formula  functional  work of separation [J/m²]  shortest distance across the interface [Å]  interface dipole [eV]
rhombohedral KDyS$_{2}$(10$\bar{1}$4) with a rock-salt KF(100) overlayer  r2SCAN+rVV10  0.430  2.25  -2.44